RuPt5 (space group C2/m) by DFT-HSE06 -> theoretical band gap 0.00 eV
Pt₈NiAg (space group P2/m) by PET-OMat-S (machine-learned potential) -> shear modulus (Hill average) 52.44 GPa, Young's modulus (Hill average) 145.5 GPa, highest zone-centre vibration of the computed cell 212.7 cm⁻¹, energy of mixing from Pt4Ni and Pt4Ag in the R-3m structure 29.17 meV/atom, Poisson's ratio (Hill average) 0.387, longitudinal speed of sound in a polycrystal 3.904 km/s
WRu₂In (space group P4/mmm) by optB86b-vdW -> energy of formation 0.04 eV per atom
B₂PAs (space group I4̄2d) by DFT (LDA) -> energy of formation -0.24 eV per atom